Computed values

In2Ga3As3Sb2 [Cm]
functional: MACE-MPA-0 (machine-learned potential)
atomic volume: 28.5 Å3/atom

Bi3Sb3Se3TeS5, nanosheet
functional: DFT-LDA
remark: doubtful: it includes the strain energy of another functional's geometry
mixing enthalpy ΔH_mix with respect to BiSbSeTe2 and BiSbSeS2 in the same 2D structure: -2.511 meV per atom